Simulation summary

Crystal, Space group, Functional, V/N [Å^3/atom]
BaMoWO6, P312, PBEsol, 15.2
Ta2NbMo9, No. 71, PBEsol, 15.8